{"formula": "Rb2Pr2USe6", "sg": "C2/m", "xc": "r²SCAN+rVV10", "Rb 4p PDOS per atom integrated over occupied states": 6.0, "occupied Rb 4p band center relative to the valence band maximum [eV]": -11.04, "Pr 5d PDOS per atom integrated over occupied states": 1.8, "U 6d PDOS per atom integrated over occupied states": 2.3, "U 5f PDOS per atom integrated over occupied states": 2.9, "occupied U 5f band center relative to the valence band maximum [eV]": -0.59}
{"formula": "La4IrPS2", "sg": "P2/m", "xc": "r²SCAN+rVV10", "La 5d PDOS per atom integrated over occupied states": 2.0, "occupied La 5d band centre relative to EF [eV]": -3.08, "La 4f PDOS per atom integrated over occupied states": 0.2, "occupied La 4f band centre relative to EF [eV]": -2.50, "Ir 5d PDOS per atom integrated over occupied states": 8.0, "occupied Ir 5d band centre relative to EF [eV]": -2.69}
{"formula": "Au1 Ba2 In7", "sg": "P4mm", "xc": "r²SCAN", "In 5p PDOS per atom integrated over occupied states": 2.3, "occupied In 5p band centre relative to EF [eV]": -2.80}
{"formula": "Ba3 Ca5", "sg": "R-3m", "xc": "r²SCAN", "Ba 5p PDOS per atom integrated over occupied states": 6.0, "occupied Ba 5p band centre relative to EF [eV]": -14.47}
{"formula": "Bi1 In1 Sn2", "sg": "Pmmn", "xc": "r²SCAN+rVV10", "In 5s PDOS per atom integrated over occupied states": 1.3, "occupied In 5s band centre relative to EF [eV]": -4.98, "In 5p PDOS per atom integrated over occupied states": 1.8, "Sn 5s PDOS per atom integrated over occupied states": 1.6, "occupied Sn 5s band centre relative to EF [eV]": -6.85, "Sn 5p PDOS per atom integrated over occupied states": 2.4}
{"formula": "anti-ThCr2Si2-type La2BiO2", "xc": "r²SCAN", "Bi 6p PDOS per atom integrated over occupied states": 3.7, "occupied Bi 6p band centre relative to EF [eV]": -1.55, "O 2p PDOS per atom integrated over occupied states": 4.7, "occupied O 2p band centre relative to EF [eV]": -4.24}
{"formula": "half-Heusler ScPdSb", "xc": "r²SCAN", "Sb 5p PDOS per atom integrated over occupied states": 3.9, "occupied Sb 5p band center relative to the valence band maximum [eV]": -3.47}
{"formula": "Au6 La1 Y2", "sg": "Immm", "xc": "r²SCAN", "La 5d PDOS per atom integrated over occupied states": 2.2, "occupied La 5d band centre relative to EF [eV]": -2.79, "La 4f PDOS per atom integrated over occupied states": 0.2, "occupied La 4f band centre relative to EF [eV]": -2.44, "Y 4d PDOS per atom integrated over occupied states": 2.1, "occupied Y 4d band centre relative to EF [eV]": -2.89}
{"formula": "Ag1 Au1 Cl2 I2", "sg": "C2/c", "xc": "r²SCAN+rVV10", "Ag 4d PDOS per atom integrated over occupied states": 9.9, "occupied Ag 4d band center relative to the valence band maximum [eV]": -2.23, "Au 5d PDOS per atom integrated over occupied states": 9.2, "occupied Au 5d band center relative to the valence band maximum [eV]": -4.22, "I 5p PDOS per atom integrated over occupied states": 5.2, "occupied I 5p band center relative to the valence band maximum [eV]": -1.98}
{"formula": "RuRh3Pt4", "sg": "C2/m", "xc": "r²SCAN", "Ru 4d PDOS per atom integrated over occupied states": 7.1, "occupied Ru 4d band centre relative to EF [eV]": -2.88, "Rh 4d PDOS per atom integrated over occupied states": 8.2, "occupied Rh 4d band centre relative to EF [eV]": -2.82, "Pt 5d PDOS per atom integrated over occupied states": 8.8, "occupied Pt 5d band centre relative to EF [eV]": -3.95}
{"formula": "Pd1 Pt1 Ti1 Zn1", "sg": "F-43m", "xc": "r²SCAN", "Zn 3d PDOS per atom integrated over occupied states": 10, "occupied Zn 3d band centre relative to EF [eV]": -7.52}
{"formula": "C24H16Cl4Cu2FeN8", "sg": "P-1", "xc": "r²SCAN+rVV10", "N 2p PDOS per atom integrated over occupied states": 3.4, "occupied N 2p band center relative to the valence band maximum [eV]": -5.24, "H 1s PDOS per atom integrated over occupied states": 0.6, "occupied H 1s band center relative to the valence band maximum [eV]": -7.10, "Cl 3p PDOS per atom integrated over occupied states": 5.0, "occupied Cl 3p band center relative to the valence band maximum [eV]": -4.82}